Simulation summary

Li4AlNbO6 (C2, no. 5) was studied in r²SCAN shifted to the HSE06 gap, where its refractive index in the long-wavelength limit equals 1.91, its ion-clamped dielectric constant equals 3.65, its index of refraction n for 589 nm light equals 1.95, its long-wavelength birefringence equals 0.077, its birefringence at 589 nm equals 0.083 and its Abbe value equals 36.
Within r²SCAN shifted to the HSE06 gap, RbMnPaN3 (P21/m, no. 11) is found to have a refractive index in the long-wavelength limit of 2.39, an ion-clamped dielectric constant of 5.71, an index of refraction n for 589 nm light of 2.65, a long-wavelength birefringence of 0.652, a birefringence at 589 nm of 0.980 and an energy at which direct absorption first reaches 1 per micrometre of 2.49 eV.